First-principles data

At the r²SCAN level, SrCaSc2O5 (space group P21/m) shows a theoretical density of 4.26 g cm⁻³, a formation energy ΔE_cp relative to the most competing phases of 42 meV atom⁻¹ and an atomisation energy per atom of 6.41 eV per atom. At the r²SCAN+rVV10 level, Al2V2S5 (space group R-3m) shows a bulk modulus B_0 of 48 GPa.